First-principles data

Task: estimate the r2SCAN result for a dilute Cu impurity in rocksalt zirconium mononitride (remark: it replaces Zr).
Answer: ΔV on adding the solute -1.2 Å³ per solute atom